DFT results

Formula, Case, Theory, Remark, Result
helium–iron neutral-atom pair in isolation, "Φ = V/VC, with VC the bare-nucleus Coulomb repulsion, lowest electronic state found", scalar-relativistic r2SCAN, not checked against measurements, screening function at an interatomic distance of 1.2 Å 0.00656; screening function at an interatomic distance of 1.3 Å 0.00494; screening function at an interatomic distance of 1.4 Å 0.00357; screening function at an interatomic distance of 1.5 Å 0.00270; screening function at an interatomic distance of 1.6 Å 0.00214; screening function at an interatomic distance of 1.8 Å 0.00141
molybdenum–lanthanum neutral-atom pair in isolation, "Φ = V/VC, with VC the bare-nucleus Coulomb repulsion, lowest electronic state found", scalar-relativistic r2SCAN, not checked against measurements; r2SCAN's free La atom has a configuration that isn't the lowest in CCSD(T), screening function at an interatomic distance of 1.1 Å 0.00519; screening function at an interatomic distance of 1.2 Å 0.00359; screening function at an interatomic distance of 1.3 Å 0.00244; screening function at an interatomic distance of 1.4 Å 0.00159; screening function at an interatomic distance of 1.5 Å 0.000998; screening function at an interatomic distance of 1.6 Å 0.000582
lithium–lutetium neutral-atom pair in isolation, "Φ = V/VC, with VC the bare-nucleus Coulomb repulsion, lowest electronic state found", scalar-relativistic r2SCAN, not checked against measurements, screening function at an interatomic distance of 0.9 Å 0.0145; screening function at an interatomic distance of 1 Å 0.0105; screening function at an interatomic distance of 1.1 Å 0.00763; screening function at an interatomic distance of 1.2 Å 0.00554; screening function at an interatomic distance of 1.3 Å 0.00405; screening function at an interatomic distance of 1.4 Å 0.00299
an isolated pair of neutral Si and Ga atoms, "lowest electronic state found, the interaction energy over the bare nuclei's repulsion", scalar-relativistic r2SCAN, not checked against measurements, screening function at an interatomic distance of 0.2 Å 0.265; screening function at an interatomic distance of 0.25 Å 0.207; screening function at an interatomic distance of 0.3 Å 0.163; screening function at an interatomic distance of 0.35 Å 0.128; screening function at an interatomic distance of 0.4 Å 0.102; screening function at an interatomic distance of 0.45 Å 0.0826
magnesium–germanium neutral-atom pair in isolation, "Φ = V/VC, with VC the bare-nucleus Coulomb repulsion, lowest electronic state found", scalar-relativistic r2SCAN, not checked against measurements, screening function at an interatomic distance of 0.2 Å 0.266; screening function at an interatomic distance of 0.25 Å 0.210; screening function at an interatomic distance of 0.3 Å 0.165; screening function at an interatomic distance of 0.35 Å 0.131; screening function at an interatomic distance of 0.4 Å 0.104; screening function at an interatomic distance of 0.45 Å 0.0843
titanium–zirconium neutral-atom pair in isolation, "Φ = V/VC, with VC the bare-nucleus Coulomb repulsion, lowest electronic state found", scalar-relativistic r2SCAN, not checked against measurements, screening function at an interatomic distance of 0.6 Å 0.0410; screening function at an interatomic distance of 0.7 Å 0.0286; screening function at an interatomic distance of 0.8 Å 0.0194
chlorine–cobalt neutral-atom pair in isolation, "Φ = V/VC, with VC the bare-nucleus Coulomb repulsion, lowest electronic state found", scalar-relativistic r2SCAN, not checked against measurements, screening function at an interatomic distance of 0.2 Å 0.264; screening function at an interatomic distance of 0.25 Å 0.207; screening function at an interatomic distance of 0.3 Å 0.162; screening function at an interatomic distance of 0.35 Å 0.127; screening function at an interatomic distance of 0.4 Å 0.101; screening function at an interatomic distance of 0.45 Å 0.0810
zinc–indium neutral-atom pair in isolation, "Φ = V/VC, with VC the bare-nucleus Coulomb repulsion, lowest electronic state found", scalar-relativistic r2SCAN, not checked against measurements, screening function at an interatomic distance of 0.7 Å 0.0225; screening function at an interatomic distance of 0.8 Å 0.0158; screening function at an interatomic distance of 0.9 Å 0.0113; screening function at an interatomic distance of 1 Å 0.00795; screening function at an interatomic distance of 1.1 Å 0.00547; screening function at an interatomic distance of 1.2 Å 0.00376
chromium–manganese neutral-atom pair in isolation, "Φ = V/VC, with VC the bare-nucleus Coulomb repulsion, lowest electronic state found", scalar-relativistic r2SCAN, not checked against measurements, screening function at an interatomic distance of 0.2 Å 0.257; screening function at an interatomic distance of 0.25 Å 0.195; screening function at an interatomic distance of 0.3 Å 0.150; screening function at an interatomic distance of 0.35 Å 0.118; screening function at an interatomic distance of 0.4 Å 0.0948; screening function at an interatomic distance of 0.45 Å 0.0777
fluorine–sulfur neutral-atom pair in isolation, "Φ = V/VC, with VC the bare-nucleus Coulomb repulsion, lowest electronic state found", scalar-relativistic r2SCAN, not checked against measurements, screening function at an interatomic distance of 0.1 Å 0.517; screening function at an interatomic distance of 0.125 Å 0.454; screening function at an interatomic distance of 0.15 Å 0.402; screening function at an interatomic distance of 0.2 Å 0.319; screening function at an interatomic distance of 0.25 Å 0.252; screening function at an interatomic distance of 0.3 Å 0.200
carbon–germanium neutral-atom pair in isolation, "Φ = V/VC, with VC the bare-nucleus Coulomb repulsion, lowest electronic state found", scalar-relativistic r2SCAN, not checked against measurements, screening function at an interatomic distance of 0.4 Å 0.114; screening function at an interatomic distance of 0.45 Å 0.0904; screening function at an interatomic distance of 0.5 Å 0.0721; screening function at an interatomic distance of 0.6 Å 0.0471; screening function at an interatomic distance of 0.7 Å 0.0319; screening function at an interatomic distance of 0.8 Å 0.0221
an isolated pair of neutral Cl and I atoms, "lowest electronic state found, the interaction energy over the bare nuclei's repulsion", scalar-relativistic r2SCAN, not checked against measurements, screening function at an interatomic distance of 1.2 Å 0.00697; screening function at an interatomic distance of 1.3 Å 0.00497; screening function at an interatomic distance of 1.4 Å 0.00343; screening function at an interatomic distance of 1.5 Å 0.00227; screening function at an interatomic distance of 1.6 Å 0.00142; screening function at an interatomic distance of 1.8 Å 0.000355